Calculated properties

Formula & Symmetry & System & Method & Result \\
\hline
eta-Fe$_{5}$Si$_{3}$ & - & Ru dopant on a Fe site (8-fold site), 1 of 20 replaced & DFT-r2SCAN & a-axis length 6.737 Å; lattice parameter c 4.713 Å; average of the 8 shortest interatomic distances from the doping site 2.425 Å; per-atom volume change ΔV/V$_{0}$ 1.852 % \\
TiNbAlC & P-3m1 & Hf substituting for Ti, 25% Hf & DFT-r2SCAN & a-axis length 3.104 Å; lattice parameter c 13.93 Å; average of the 3 shortest interatomic distances from the doping site 2.226 Å; per-atom volume change ΔV/V$_{0}$ 2.203 % \\
K$_{2}$AuP & Cmcm & Pb dopant on an Au site, 1 of 8 replaced & DFT-r2SCAN & a-axis length 9.905 Å; unit-cell parameter b 7.578 Å; lattice parameter c 6.059 Å; average of the 2 shortest interatomic distances from the doping site 2.749 Å; per-atom volume change ΔV/V$_{0}$ 1.324 % \\
Ta3Cd2 & I4/mmm & - & DFT-r2SCAN & a-axis length 3.391 Å; lattice parameter c 16.70 Å; theoretical density 13.27 g/cm³; average nearest-neighbour interatomic distance 2.855 Å; average distance between Ta and its 8 nearest neighbours 2.858 Å \\